DFT results

quartz (silica) (space group No. 154), hafnium–hydrogen defect pair (Hf(Si)–H(i)), net spin 0 μB at charge +1 and 1 μB at charge 0 by r²SCAN (remark: one charge is never the lowest (negative U); this method missed its lab check) -> (+1/0) charge transition level above the VBM 4.78 eV, (+1/0) charge transition level below the CBM 1.83 eV
interstitial H in loosely packed, low-density amorphous InGaZnO4 (4.75 g/cm³), 168-atom sample no. 8 by HSE06 (remark: a learned potential made the glass; not checked against measurements; the RPA puts such levels lower in energy) -> E_CBM − ε(+1/-1) for the lowest-energy site at each q (hydride only at q = -1) -0.80 eV, +1/-1 transition level depth below the conduction band edge, from the global-minimum site of each charge state -0.43 eV
NH3 adsorbate on a hydroxylated monoclinic HfO2(-111) surface with terminal and bridging OH coverages of 2.3 and 2.3 per nm², respectively, coverage 0.76 per nm², intact by r2SCAN+rVV10 -> net Bader charge of the adsorbate 0.07 e, change in vacuum level on adsorption -0.46 eV
amorphous InGaZnO_x (In/Ga/Zn molar ratio 2/3/1), In atom (bonded to 6 O; 3.18 Å from the defect) at an O vacancy holding one H (charge -1; as H on metal; the missing O was bonded to 1 In and 2 Ga; nearest metals Ga at 1.8 Å, Ga at 1.8 Å, In at 2.1 Å, Ga at 3.6 Å and Ga at 3.6 Å) by LAK on r2SCAN geometries (remark: such values missed their lab check, which had only other elements; a learned potential made the glass; it may ionize in a larger cell; metals trap two of the electrons, and in HSE06 such forms are almost never as stable as charge +1; the sign means little, as η is near 1) -> ¹¹⁵In C_Q 206 MHz
near-interfacial V_O in an amorphous Hf0.5Zr0.5O2/SiO2 bilayer, both layers amorphous, 0.3 Å into the amorphous Hf0.5Zr0.5O2 from interface 1, at a site bonded to 1 Si + 1 Zr, Fermi level at the VBM of amorphous Hf0.5Zr0.5O2, against O2 molecules by HSE06 (remark: one site in one model; not checked against measurements) -> ΔH_f (q = +1) 2.96 eV, ΔH_f (q = 0) 5.39 eV
amorphous In-Ga-Zn oxide (In:Ga:Zn = 1:3:6), O atom (bonded to 1 In and 3 Zn; 3.39 Å from the defect) at interstitial H (charge +1; as a hydroxyl; nearest metals Zn at 2.5 Å, In at 2.5 Å, Zn at 2.8 Å, In at 2.8 Å and Zn at 2.8 Å) by r²SCAN (remark: such values missed their lab check; a learned potential made the glass) -> ¹⁷O NMR quadrupolar coupling parameter C_Q -2.29 MHz, η (EFG) 0.68
V2AlC (vanadium aluminum carbide) (space group No. 194), migration of the ruthenium interstitial by RPBE on r2SCAN geometries (remark: not checked against measurements) -> activation energy for migration within the (001) plane 0.37 eV, upper limit on the migration energy for diffusion in all three dimensions 5.87 eV, highest saddle-point energy along the Ru diffusion path relative to bulk Ru 3.15 eV
O vacancy with 2 N in place of 2 O beside it near the interface of amorphous Al2O3 on amorphous InGa3Zn2O8, 0.7 Å into the amorphous Al2O3 from interface 1 by TASK (remark: one site in one model; the glass itself may hold the carrier; the same calculation in HSE06 missed its lab check) -> +3/+2 CTL referenced to the VBM of amorphous InGa3Zn2O8 0.80 eV